Calculated properties

1. molybdenum disilicide (MoSi2) (space group Fmmm), vanadium at the Mo position, under +0.75% of biaxial strain in the (110) plane, 1 in 9: PBE substitutional energy 0.27 eV